Q: What does HSE06 on r2SCAN geometries give for an H atom (neighbours In at 1.86 Å (which has 5 O), Ga at 2.04 Å (4 O), In at 2.11 Å (6 O); nearest O at 2.35 and 2.38 Å) at an O vacancy with one H 2.8 Å away (charge -1; as H on metal; the missing O was bonded to 3 In; the metals nearest to the vacant site are In at 1.6 Å, In at 1.8 Å, In at 2.3 Å, In at 3.2 Å and Ga at 3.6 Å) in amorphous In-Ga-Zn oxide (In:Ga:Zn = 3:1:1) (remark: such values missed their lab check, which had only other elements; a learned potential made the glass; it may ionize in a larger cell; metals trap two of the electrons, and in HSE06 such forms are almost never as stable as charge +1; the sign means little, as η is near 1)?
A: The NQCC C_Q for ²H is -0.028 MHz and the EFG asymmetry parameter η is 0.98.

Task: estimate the ωB97M-V/SMD//B3LYP-D4 result for H<sub>3</sub>O⁺-mediated hydrolytic rupture of the Ge–N bond of the oxidized germanium nitride surface model GeF<sub>3</sub>-NHGe(OH)<sub>3</sub> in aqueous acid (1 M etchant, 3 more waters treated explicitly, associative channel) (remark: this method missed its lab check; probably too high, as the hydronium must stay beside the bond).
Answer: G(INT4, adduct) − G(separated reactants) at 25 °C -39.2 kJ mol⁻¹, Gibbs free energy at 25 °C of the fifth transition structure (breaking Ge–N bond) referenced to the infinitely separated reactants 13.5 kJ mol⁻¹ and Gibbs free energy of the product complex relative to the separated reactants at 25 °C -38.1 kJ mol⁻¹

Q: What does LAK on r2SCAN geometries give for a Ga atom (bonded to 4 O; 3.80 Å from the defect) at interstitial H (charge -1; as H on metal; nearest metals Ga at 1.7 Å, In at 1.9 Å, In at 2.4 Å, Ga at 2.9 Å and Ga at 3.4 Å) in non-crystalline In-Ga oxide of metal composition In:Ga = 1:2 (remark: such values missed their lab check; a learned potential made the glass; usually not the lowest form at this charge)?
A: The NQCC C_Q for Ga-71 is -16.1 MHz.

Task: estimate the r2SCAN on r2SCAN+rVV10 geometries result for a Si atom (in H2ISi; bonded to 2 H and I, and to Ti of the surface) of the adsorbed product of the step SiH2I2 → SiH2I* + I* on clean TiN(100) slab (at a coverage of 0.86/nm²) (remark: the program warned about the relaxation's electronic state; the product may have lower forms).
Answer: Bader atomic charge q(Si) in the electronic ground state 1.32 e, Bader charge of Si with the core hole (hole charge included) 0.59 e and gain in QTAIM electron population of the adsorbate due to the core hole (exaggerates the charge transfer) 0.80